DFT results

compound	space group	experiment	method	result
MgAlSiP<sub>3</sub>	C222, no. 21	-	DFT-r2SCAN	theoretical density 2.30 g/cc; energy relative to competing phases 58 meV/atom; cohesive energy (E<sub>coh</sub>) 3.90 eV/atom
TiNbCN	R3m, no. 160	-	DFT-r2SCAN	theoretical density 6.64 g/cc; energy relative to competing phases 75 meV/atom; cohesive energy (E<sub>coh</sub>) 7.10 eV/atom; D(E<sub>F</sub>) 0.33 per eV per atom
h-BN-type magnesia	-	MgO (Fm-3m): cohesive energy 998 kJ/mol (heats of formation); MgO (magnesia, Fm-3m): density 3.58 g/cm³	DFT-r2SCAN	theoretical density 3.04 g/cc; cohesive energy (E<sub>coh</sub>) 5.19 eV/atom
1T-TaSe2	P-3m1	density 8.569 g/cm³ (1T)	rev-vdW-DF2	theoretical density 8.61 g/cc; energy relative to competing phases 19 meV/atom; D(E<sub>F</sub>) 0.52 per eV per atom
FeAl(BO<sub>3</sub>)<sub>2</sub>	C2, no. 5	-	r2SCAN+U	theoretical density 3.73 g/cc; energy relative to competing phases 72 meV/atom
ZrAg2	I4/mmm	-	DFT-r2SCAN	theoretical density 8.99 g/cc; energy relative to competing phases 35 meV/atom; cohesive energy (E<sub>coh</sub>) 3.85 eV/atom; D(E<sub>F</sub>) 0.29 per eV per atom
Cs<sub>3</sub>Sc(PO<sub>4</sub>)<sub>2</sub>	P-3m1, no. 164	-	DFT-r2SCAN	theoretical density 4.53 g/cc; energy relative to competing phases 21 meV/atom; cohesive energy (E<sub>coh</sub>) 5.28 eV/atom
Ba<sub>2</sub>CdTe<sub>3</sub>	Pnma, no. 62	-	r2SCAN+rVV10	theoretical density 5.70 g/cc; energy relative to competing phases -7 meV/atom; cohesive energy (E<sub>coh</sub>) 3.80 eV/atom
AgIn<sub>2</sub>AlTe<sub>4</sub>	P3m1, no. 156	-	DFT-r2SCAN	theoretical density 5.35 g/cc; energy relative to competing phases 92 meV/atom; cohesive energy (E<sub>coh</sub>) 2.91 eV/atom; D(E<sub>F</sub>) 0.02 per eV per atom
Ca<sub>2</sub>Dy<sub>2</sub>Ti<sub>2</sub>TaNbO<sub>8</sub>N<sub>4</sub>	P1, no. 1	-	DFT-r2SCAN	theoretical density 6.72 g/cc; energy relative to competing phases 49 meV/atom
C<sub>12</sub>H<sub>11</sub>BNF<sub>3</sub>	P1, no. 1	-	r2SCAN+D4	theoretical density 1.39 g/cc; energy relative to competing phases 439 meV/atom
scandium tribromide	R-3c, no. 167	ScBr3 (R-3): density 3.914 g/cm³, cohesive energy 3.68 eV per atom (heats of formation)	r2SCAN+rVV10	theoretical density 4.19 g/cc; energy relative to competing phases 72 meV/atom; cohesive energy (E<sub>coh</sub>) 4.05 eV/atom
KFeSiO<sub>4</sub>	Pna2<sub>1</sub>, no. 33	-	r2SCAN+U+rVV10	theoretical density 3.01 g/cc; energy relative to competing phases 7 meV/atom
Rb2Co2PtTe6	P-31m	-	DFT-r2SCAN	theoretical density 6.09 g/cc; energy relative to competing phases 54 meV/atom; cohesive energy (E<sub>coh</sub>) 3.24 eV/atom
Ni<sub>9</sub>In<sub>7</sub>Ga<sub>2</sub>	P6/mmm, no. 191	-	DFT-r2SCAN	theoretical density 8.35 g/cc; energy relative to competing phases 0 meV/atom; cohesive energy (E<sub>coh</sub>) 3.84 eV/atom; D(E<sub>F</sub>) 0.41 per eV per atom
Zn<sub>4</sub>Sn<sub>2</sub>SeS<sub>3</sub>Cl<sub>8</sub>	Pm, no. 6	-	r2SCAN+rVV10	theoretical density 3.65 g/cc; energy relative to competing phases 22 meV/atom; cohesive energy (E<sub>coh</sub>) 3.10 eV/atom
Ca<sub>11</sub>Bi<sub>2</sub>O<sub>11</sub>	C2/m, no. 12	-	rev-vdW-DF2	theoretical density 4.58 g/cc; energy relative to competing phases 45 meV/atom; D(E<sub>F</sub>) 0.06 per eV per atom
ScInSb<sub>2</sub>B<sub>3</sub>N<sub>3</sub>Te<sub>6</sub>	P3, no. 143	-	rev-vdW-DF2	theoretical density 5.33 g/cc; energy relative to competing phases 27 meV/atom
Sc<sub>2</sub>Ti<sub>3</sub>Ni<sub>4</sub>ZnSn<sub>5</sub>	Imm2, no. 44	-	DFT-r2SCAN	theoretical density 6.83 g/cc; cohesive energy (E<sub>coh</sub>) 4.47 eV/atom
CdGe<sub>7</sub>Te<sub>8</sub>	R3m, no. 160	-	r2SCAN+rVV10	theoretical density 6.26 g/cc; energy relative to competing phases 40 meV/atom; cohesive energy (E<sub>coh</sub>) 3.20 eV/atom
LiBa<sub>2</sub>Bi	Fm-3m, no. 225	-	r2SCAN+rVV10	theoretical density 5.29 g/cc; energy relative to competing phases 120 meV/atom; cohesive energy (E<sub>coh</sub>) 2.81 eV/atom; D(E<sub>F</sub>) 0.32 per eV per atom
ScNiH<sub>3</sub>	Cmcm, no. 63	-	DFT-r2SCAN	theoretical density 4.54 g/cc; energy relative to competing phases -31 meV/atom; cohesive energy (E<sub>coh</sub>) 3.65 eV/atom; D(E<sub>F</sub>) 0.31 per eV per atom
YTc2	Pnnm	-	DFT-r2SCAN	theoretical density 8.53 g/cc; energy relative to competing phases 30 meV/atom; cohesive energy (E<sub>coh</sub>) 5.69 eV/atom; D(E<sub>F</sub>) 0.98 per eV per atom
TlScS<sub>2</sub>	R-3m, no. 166	-	r2SCAN+rVV10	theoretical density 5.69 g/cc; energy relative to competing phases -27 meV/atom; cohesive energy (E<sub>coh</sub>) 4.78 eV/atom